{"compound": "In5Ga2As3P4", "space_group": "R3m", "method": "GGA-PBEsol", "energy of formation [eV/atom]": -0.2}
{"compound": "Cd3Zn3S4Se2", "space_group": "P3m1, No. 156", "method": "GGA-PBEsol", "remark": "doubtful", "static permittivity": 10}
{"compound": "strontium calcium arsenide Sr7CaAs4", "space_group": "R3m, No. 160", "system": "in the unit cell of Sr7CaP4", "method": "WC", "density of states within about 0.4 eV of the Fermi level [states/eV per atom]": 0.491}
{"compound": "Ga4NP2As", "space_group": "Cm, No. 8", "system": "(001) biaxial strain, ε = +1.2%", "method": "GFN1-xTB (tight binding)", "volume [Å³/atom]": 21}
{"compound": "calcium gold zinc germanide CaAuZn2Ge", "space_group": "I4mm, No. 107", "method": "MACE-MPA-0 (machine-learned potential)", "elastic constant C44 [GPa]": 29.97, "Poisson's ratio (Hill average)": 0.333, "longitudinal speed of sound in a polycrystal [km/s]": 3.697, "transverse speed of sound in a polycrystal [km/s]": 1.849, "elastic Debye temperature [K]": 228.0}
{"compound": "SrLuSb", "space_group": "I4/mmm", "method": "HSE", "remark": "without LO-TO splitting", "top optical phonon [cm-1]": 128}
{"compound": "Ga4CO4", "space_group": "I-4, No. 82", "method": "GFN1-xTB (tight binding)", "volume [Å³/atom]": 14}
{"compound": "intermetallic BaCaZnSn", "space_group": "F-43m, No. 216", "method": "PET-OMat-S (machine-learned potential)", "remark": "without LO-TO splitting", "top optical phonon [cm-1]": 120}